Calculated properties

r2SCAN+rVV10 run on one H2 molecule on free-standing graphene with a four-atom hole (one C and its three neighbours) finished: zero-point correction to the energy relative to the free gas (at the transition state for passing through) = 0.216 eV